calcium fluorotitanate (#225) by r²SCAN => calculated E_gap 5.4 eV
Ba4SbAsBr2 (#119), at the lattice parameters of Sr4SbAsBr2 by GGA-PBEsol => calculated E_gap 0.0 eV
Cd5PbSe4Te2 (#156) by HSE => calculated E_gap 1.1 eV
GeWS2Se2 (#12) by HSE => calculated E_gap 0.0 eV
GeSi2O6 (#21), +1.6% (001) biaxial strain by r²SCAN => calculated E_gap 5.3 eV
HfVS4 (#82), alternating spin-up and spin-down (110) planes by HSE12s => calculated E_gap 2.2 eV
LuSiO (#166) by HSE => calculated E_gap 1.3 eV
Lu2Pt2O7 (Fd-3m) by HSE => calculated E_gap 3.3 eV
GaNiCoTa (#129) by HSE => calculated E_gap 0.0 eV
Ni2Co2Ti3ZrGe4 (#6) by SOGGA11 => calculated E_gap 0.0 eV
AlIn5P5Sb (#25), uniaxial strain ∥ [100]: -2% by GGA-PBEsol (remark: doubtful: the gap is so narrow that the bands may be crossed or inverted) => calculated E_gap 0.1 eV
TiWSr2O6 (#12) by DFT-LDA => calculated E_gap 0.0 eV